HSE06 on r2SCAN geometries run on a-In-Ga-O (cation ratio In:Ga = 1:5), Ga atom (bonded to 5 O; 3.57 Å from the defect) at an O vacancy (charge +2; the missing O was bonded to 1 In and 2 Ga; nearest metals Ga at 2.5 Å, In at 2.7 Å, In at 3.4 Å, Ga at 3.6 Å and Ga at 3.7 Å) (remark: such values missed their lab check; a learned potential made the glass; includes a lasting rearrangement of the glass) finished: NQCC C_Q for Ga-71 = 11.3 MHz
HSE06 on r2SCAN geometries run on In-Ga-Zn oxide (amorphous, 1:4:1 metal atomic ratio), Ga atom (bonded to 5 O at 1.85 to 2.06 Å), non-defective cell, melt-quench realization 7 (remark: such values missed their lab check; a learned potential made the glass) finished: NQCC C_Q for Ga-71 = -16.3 MHz
HSE06 on r2SCAN geometries run on amorphous In-Ga oxide (In:Ga = 1:2), Ga atom (bonded to 4 O at 1.83 to 1.87 Å) (the higher in coupling of 2 such), defect-free, quenched sample 7 (remark: such values missed their lab check; a learned potential made the glass) finished: NQCC C_Q for Ga-71 = 12.2 MHz
HSE06 on r2SCAN geometries run on Ga₂O₃ (amorphous), Ga atom (bonded to 5 O at 1.87 to 1.97 Å), non-defective cell, melt-quench realization 8 (remark: such values missed their lab check; a learned potential made the glass) finished: NQCC C_Q for Ga-71 = -11.0 MHz
HSE06 on r2SCAN geometries run on amorphous In-Ga-Zn oxide (In:Ga:Zn = 2:3:1), Ga atom (bonded to 5 O; 3.93 Å from the defect) at an O vacancy (charge +2; the missing O was bonded to 2 Ga and 1 Zn; nearest metals Ga at 1.7 Å, Ga at 2.3 Å, Zn at 2.5 Å, Ga at 3.4 Å and Zn at 3.7 Å) (remark: such values missed their lab check; a learned potential made the glass; includes a lasting rearrangement of the glass) finished: NQCC C_Q for Ga-71 = -7.7 MHz
HSE06 on r2SCAN geometries run on a-Ga-Zn-O (cation ratio Ga:Zn = 2:1), Ga atom (bonded to 4 O; 3.15 Å from the defect) at an O vacancy holding one H (charge -1; as H on metal; the missing O was bonded to 2 Ga and 1 Zn; nearest metals Ga at 1.7 Å, Zn at 2.0 Å, Ga at 2.5 Å, Zn at 3.0 Å and Ga at 3.1 Å) (remark: such values missed their lab check; a learned potential made the glass; metals trap two of the electrons) finished: NQCC C_Q for Ga-71 = -15.8 MHz
r2SCAN run on a-Ga-Zn-O (cation ratio Ga:Zn = 5:1), Ga atom (bonded to 6 O; 3.61 Å from the defect) at an O vacancy holding two H (charge +2; as one H on metal and a hydroxyl; the missing O was bonded to 3 Ga; nearest metals Ga at 1.8 Å, Ga at 1.8 Å, Ga at 2.5 Å, Ga at 3.3 Å and Ga at 3.4 Å) (remark: such values missed their lab check; a learned potential made the glass) finished: NQCC C_Q for Ga-71 = 27.3 MHz, quadrupolar asymmetry parameter ηQ = 0.36